Calculated properties

[HSE06@PBE] magnesium silicon diphosphide [Pna2_1, no. 33], (010) slab, thickness t = 4.0 Å: computed smallest direct gap = 2.448 eV; vs observed: bulk MgSiP2 (chalcopyrite, I-42d): band gap = 2.03 eV (298 K, pseudodirect, E perpendicular to c, photoconductivity)